1. MgO (space group Fm-3m), Li on Mg's site next to Sc on Mg's site, charge +1, spin 1/2, about Cs symmetry, nucleus: O with 6 Mg at 2.08 to 2.14 Å, 2.93 Å from the atom with the most spin, mean of 2 alike: HSE (remark: HSE06, which gave the structure, may spread the hole too far) principal ¹⁷O hyperfine value (smallest in size) 4.94 MHz, principal ¹⁷O hyperfine value (middle in size) 4.98 MHz, principal ¹⁷O hyperfine value (largest in size) -17.3 MHz, core-polarization part of the isotropic ¹⁷O hyperfine coupling 6.13 MHz
2. α-Al2O3 (space group R-3c), Zn on Al's site next to Zr on Al's site, charge -1, spin 1/2, about C1 symmetry, nucleus: O with 2 Al at 1.78 to 1.88 Å, 1 Zn at 1.95 Å and 1 Zr at 2.14 Å, 2.14 Å from the atom with the most spin: HSE principal ¹⁷O hyperfine value (smallest in size) -3.91 MHz, principal ¹⁷O hyperfine value (middle in size) -4.05 MHz, principal ¹⁷O hyperfine value (largest in size) -14.7 MHz, core-polarization part of the isotropic ¹⁷O hyperfine coupling 1.55 MHz